First-principles data

1. Cd₂AuSbS₄ (space group P-3m1): r²SCAN B0 58 GPa
2. Mg₂AlNbO₆ (space group R3): r²SCAN B0 194 GPa
3. L12-ordered NiPd₃: r²SCAN formation energy 0.0 eV atom⁻¹
4. Ga₅Ge₂Bi (space group Cm): r²SCAN volume per atom 25 Å3/atom
5. WRe (space group Fd-3m): r²SCAN G 154 GPa, Young's modulus (Y) 400 GPa
6. Ni₃ScF₁₅ (space group P-1), nonmagnetic calculation: r²SCAN density 3.48 g/cm³, cohesive energy 3.66 eV atom⁻¹, D(EF) 0.747 per eV per atom
7. CsMnSe₂ (space group I-42d): r²SCAN formation energy -1.0 eV atom⁻¹
8. V₂MoS₆ (space group P6₃/mmc), nonmagnetic calculation: r2SCAN+rVV10 volume per atom 18 Å3/atom
9. Th₂TeS (space group P6₃/mmc), compare: mixture: PBEsol against the same mixture relaxed again PBEsol decomposition energy ΔE_decomp (compound minus competing-phase mixture) 42 meV/atom
10. CoInTeO5 (space group Pc): r2SCAN+U+rVV10 volume per atom 12 Å3/atom
11. Ti₃Mn₆Al₂Ge₂ (space group R-3m): PBEsol G 86 GPa, Young's modulus (Y) 225 GPa
12. Sc₂Sn (space group I4/mmm): r²SCAN magnetization M 0.2 μ_B/atom
13. PtTi₂O₆ (space group P2₁/c): r²SCAN density 6.78 g/cm³, ΔE vs. competing phases 12 meV/atom, cohesive energy 5.98 eV atom⁻¹
14. BaLa₂Mn₃N₆ (space group C2): r²SCAN weight fraction released as N₂ in the first step 1.3 %
15. Na₈TiO₆ (space group I-4): r²SCAN formation energy -1.8 eV atom⁻¹
16. CoGa2Se3 (space group P-3m1): r2SCAN+rVV10 magnetization M 0.0 μ_B/atom
17. Sr4Mn2NCl9 (space group I-42m): r2SCAN+U+rVV10 magnetization M 0.0 μ_B/atom
18. FeTi₃N₂ (space group P6₃/mmc): PBEsol volume per atom 11 Å3/atom
19. LuIrO4 (space group P21/c): r²SCAN formation energy -2.1 eV atom⁻¹
20. Al₂ZrS₅ (space group C2/m): r2SCAN+rVV10 volume per atom 19 Å3/atom
21. MgCdGe₂P₄ (space group I-4): HSE06 calculated band gap 2.2 eV
22. K₂MnBr₄Cl₂ (space group C2/m): r2SCAN+U+rVV10 density 3.50 g/cm³, ΔE vs. competing phases 60 meV/atom
23. MgB2C6 (space group P21/c), (001) surface: r²SCAN surface formation energy 1.0 J/m^2
24. cubic GeSe: r2SCAN+rVV10 formation energy -0.2 eV atom⁻¹; vs measured: GeSe (Pnma): formation enthalpy = -50.3 kJ/mol (298.15 K, fluorine combustion calorimetry)